formula & symmetry & system & method & result \\
\hline
NbRhCuIn & F4̄3m & (110) facet, film 6.7 angstroms in thickness & r2SCAN+rVV10 & E_vac − EF 4.52 eV \\
Zr3TiRh4 & P4/mmm & Ta substituting for Zr (12-fold site), 1 in 12 & DFT (r2SCAN) & D(E) averaged from about 0.4 eV below to about 0.4 eV above EF 0.891 states/eV per atom \\